Simulation summary

Compound	Space group	Theory	Rigidity modulus [GPa]	Elastic modulus (E) [GPa]
MnNiAs	P-62m	r2SCAN meta-GGA	51	134
In3MgO16Ru4	P2	r2SCAN meta-GGA	74	196
F48FeIn8P7	P1	r2SCAN meta-GGA	4	11
Hf11N12	P-1	r2SCAN meta-GGA	175	430
CsCl-type AlRh	-	r2SCAN meta-GGA	117	298
Ca4CuGa3	Amm2	r2SCAN+rVV10	22	54
Mn2Ga2S5	P-3m1	r2SCAN+U+rVV10	26	65
Cl3NNd2	Pbcn	r2SCAN+rVV10	23	59